15R-ZnS (R3m) | TPSS | hole mass (harmonic mean over directions): 0.416 m_e [expt.: ZnS (phase not stated): hole mass 0.57 m_e (weighted average)]
Cs4NaLiB2P4 (Cm) | DFT-r2SCAN | hole mass (harmonic mean over directions): 1.372 m_e | median energy of the optical transitions: 4.618 eV
YGaH$_{6}$ (Fm$\bar{3}$m) | AK13 | hole mass (harmonic mean over directions): 0.688 m_e
CI$_{3}$F$_{3}$Ge (C2/m) | HSEsol (remark: doubtful) | hole mass (harmonic mean over directions): 1.737 m_e
In2AlTeSe2 (Cm), -1% biaxial strain in the (001) plane | rev-vdW-DF2 | hole mass (harmonic mean over directions): 0.210 m_e | energy relative to the unstrained cell: 1.491 meV/atom | mean in-plane stress, positive in tension: -0.786 GPa
Na4AgI5 (R-3m) | DFT-r2SCAN | hole mass (harmonic mean over directions): 1.125 m_e
CsHI$_{2}$ (I4/mcm) | OFR2 | hole mass (harmonic mean over directions): 0.895 m_e
PbZn$_{7}$O$_{8}$ (P3m1), +3% biaxial strain parallel to (0001) | DFT-r2SCAN | hole mass (harmonic mean over directions): 1.747 m_e | energy relative to the unstrained cell: 13.59 meV/atom | mean in-plane stress, positive in tension: 5.571 GPa
HgIn$_{4}$P$_{4}$Se (R3m) | TPSS | hole mass (harmonic mean over directions): 0.115 m_e
Na$_{4}$UO$_{5}$ (I4/m) | DFT-r2SCAN | hole mass (harmonic mean over directions): 3.049 m_e
CuFeBr$_{2}$I$_{2}$ (P1), +1% biaxial strain parallel to (010) | DFT-PBEsol | hole mass (harmonic mean over directions): 1.194 m_e | largest spin moment on one atom: 3.472 μB | energy relative to the unstrained cell: 0.393 meV/atom | mean in-plane stress, positive in tension: 0.197 GPa
CuAl2AsSe2 (I-4m2) | DFT-PBEsol | hole mass (harmonic mean over directions): 0.306 m_e
C$_{8}$H$_{10}$Se$_{4}$ (P2$_{1}$) | rVV10 | hole mass (harmonic mean over directions): 1.618 m_e | shear modulus (Hill average): 3.67 GPa | Young's modulus (Hill average): 10.04 GPa | Poisson's ratio (Hill average): 0.368
BaGa$_{2}$In$_{2}$O$_{7}$ (R32) | N12 (remark: doubtful) | hole mass (harmonic mean over directions): 6.738 m_e
ordered In$_{0.8}$Al$_{0.2}$P$_{0.8}$As$_{0.2}$ (R3m), +1% biaxial strain parallel to (11$\bar{2}$0) | DFT-PBEsol | hole mass (harmonic mean over directions): 0.114 m_e | energy relative to the unstrained cell: 2.002 meV/atom | mean in-plane stress, positive in tension: 1.298 GPa
Sn2SeTe, sheet | DFT (LDA) | hole mass (harmonic mean over directions): 0.072 m_e
LiCdInSe$_{3}$ (Cm), +1% biaxial strain parallel to (010) | DFT-r2SCAN (remark: doubtful) | hole mass (harmonic mean over directions): 0.466 m_e
CuGaP$_{2}$Se$_{6}$ (P$\bar{3}$1c) | r2SCAN+D3(BJ) (remark: doubtful) | hole mass (harmonic mean over directions): 0.813 m_e
NaLaTi2O6 (P4/mmm), -2% biaxial strain in the (100) plane | DFT-PBEsol (remark: doubtful) | hole mass (harmonic mean over directions): 1.199 m_e
CsBaTeF (P4/nmm) | DFT-r2SCAN (remark: doubtful) | hole mass (harmonic mean over directions): 1.278 m_e
BiSbOS2 (P4/nmm) | BEEF-vdW | hole mass (harmonic mean over directions): 0.082 m_e
C7H8S (P21), +1.2% biaxial strain in the (010) plane | rVV10 (remark: doubtful) | hole mass (harmonic mean over directions): 6.564 m_e
γ-Ge3N4 (Fd-3m), -2.4% biaxial strain in the (110) plane | DFT-r2SCAN | hole mass (harmonic mean over directions): 0.862 m_e | median energy of the optical transitions: 8.827 eV | mean in-plane stress, positive in tension: -15.42 GPa
C$_{14}$H$_{12}$F$_{12}$I$_{2}$N$_{2}$ (P$\bar{1}$), at 2 GPa | SCAN+rVV10 (remark: doubtful) | hole mass (harmonic mean over directions): 4.038 m_e